Calculated properties

Within r2SCAN, a vanadium atom occupying a Mo lattice site in Ta3Mo2 (I4/mmm) (1 in 10) is found to have a substitutional energy of 0.50 eV.
Within r2SCAN+SOC, a Ge atom occupying an In lattice site (Ge_In) in Y6RuIn2 (P31m) (1 in 6) (remark: doubtful: it includes the strain energy of another functional's geometry) is found to have a substitutional energy of -0.97 eV.
Within PET-OMat-S+D3(BJ) (machine-learned potential), Ga substituting for Sn in ZrTi2SnS8 (P2/m) (1 in 4) is found to have a substitutional energy of 0.15 eV.
A vanadium atom occupying a Ti lattice site in TiMo3Si2C6 (P3m1) (1 in 4) was studied in HSE06, where its substitutional energy equals 0.44 eV.
Within rVV10, a P atom occupying a Se lattice site (P_Se) in Te2Se (R3m) (1 in 16) is found to have a substitutional energy of 1.13 eV.
Within PET-OMat-S (machine-learned potential), a Sn atom occupying a Sb lattice site (Sn_Sb) in La2Au4Ga3Sb (P-4m2) (1 in 4) is found to have a substitutional energy of -0.15 eV.
Within SevenNet-l3i5 (machine-learned potential), Pt substituting for Pd in La2Ir3PdAl4 (P-4m2) (1 in 4) is found to have a substitutional energy of -0.57 eV.
Within r2SCAN, a Co atom occupying a Ru lattice site (Co_Ru) (14-fold site) in NbRu2RhAl2 (P4mm) (1 in 8) is found to have a substitutional energy of 0.90 eV.